## Ti4InAs3 [P63/mmc], +3% biaxial strain in the (11-20) plane, other dimensions held
DFT (PBEsol) results
density of states within about 0.4 eV of the Fermi level: 0.670 states/eV per atom
energy relative to the unstrained cell: 22.36 meV/atom
mean in-plane stress, positive in tension: 6.500 GPa

## Mn5Fe2Ni7 [P4/mmm], +2.4% biaxial strain in the (001) plane
HSE06 hybrid DFT results
density of states within about 0.4 eV of the Fermi level: 0.161 states/eV per atom
spin polarisation near the Fermi level: 41.21 %
largest spin moment on one atom: 4.027 μB

## C24H12Cl4N4O2S8 [P-1], at 0.5 GPa
r²SCAN+D4 results
density of states within about 0.4 eV of the Fermi level: 0.076 states/eV per atom

## PuAl3 [Pm-3m], +4.5% biaxial strain in the (001) plane
rVV10 results
density of states within about 0.4 eV of the Fermi level: 1.176 states/eV per atom
energy relative to the unstrained cell: 35.21 meV/atom
mean in-plane stress, positive in tension: 5.703 GPa

## tantalum ditelluride [P-6m2]
rev-vdW-DF2 results
density of states within about 0.4 eV of the Fermi level: 0.723 states/eV per atom

## skutterudite LaOs4As12, at 9 GPa
DFT-LDA results
density of states within about 0.4 eV of the Fermi level: 0.518 states/eV per atom

## PtSn2Nb2S10 [P-3m1]
HSE06+D3(BJ) results
density of states within about 0.4 eV of the Fermi level: 0.203 states/eV per atom

## Ni2GaSnAl [Cm]
r2SCAN meta-GGA results
density of states within about 0.4 eV of the Fermi level: 0.236 states/eV per atom
energy relative to the P2/m order: -13.46 meV/atom

## Ti7CoCu8 [Pmm2], -1.5% uniaxial strain along [001]
r2SCAN meta-GGA results
density of states within about 0.4 eV of the Fermi level: 0.626 states/eV per atom
energy relative to the unstrained cell: 1.148 meV/atom
uniaxial stress, positive in tension: -1.571 GPa

## C10H12Cl2AgN4O2 [P-1], at 1.5 GPa
r²SCAN+D3(BJ)-ATM results
remark: doubtful: the average over energy may be far from the value at the Fermi level itself, and can even change the other way
density of states within about 0.4 eV of the Fermi level: 0.088 states/eV per atom

## Be8HfNb3 [Fmmm]
HSE06 hybrid DFT results
density of states within about 0.4 eV of the Fermi level: 0.302 states/eV per atom

## TiMo2 [P6_3/mmc]
rev-vdW-DF2 results
density of states within about 0.4 eV of the Fermi level: 0.812 states/eV per atom